Q: What does LAK ΔSCF on r2SCAN geometries give for an O atom (bonded to 1 Hf at 2.06 Å, 2 Zr at 2.20 to 2.21 Å and 1 La at 2.59 Å; bonded to the added La; 3.7 Å into the orthorhombic Hf0.5Zr0.5O2 from the electrode's outer plane that the polarization points towards) at La on Hf's site (2.4 Å into the orthorhombic Hf0.5Zr0.5O2 from the electrode's outer plane that the polarization points towards) in a stack of slab of orthorhombic Hf0.5Zr0.5O2 between the (001) faces of two tungsten electrodes (remark: atoms' shifts narrowly missed their lab check; one small model of the interface)?
A: The core-level O 1s binding-energy shift (relative to the same atom without the defect) is -0.21 eV.

Task: estimate the r2SCAN ΔSCF result for an O atom (neighbours Ga at 1.79 Å (which has 4 O), Ga at 1.89 Å (5 O), In at 2.13 Å (6 O); 3.44 Å from the defect) at an O vacancy holding two H (charge 0; as two H on metals; the missing O was bonded to 1 In, 2 Ga and 1 Zn; nearest metals Ga at 1.7 Å, Zn at 1.8 Å, In at 2.2 Å, Ga at 3.1 Å and In at 3.7 Å) in amorphous mixed oxide of indium, gallium and zinc in the atomic proportions 2:1:1 (remark: not checked against measurements; a learned potential made the glass).
Answer: core-level O 1s binding-energy shift (relative to its element's mean in the defect-free film) -0.28 eV